Calculated properties

| formula | space group | method | theoretical density [g/cm3] | energy above the convex hull of competing phases [meV atom⁻¹] | energy of cohesion [eV per atom] |
|---|---|---|---|---|---|
| Ca3ScSb3 | R3c | r2SCAN+rVV10 | 4.47 | -21 | 3.97 |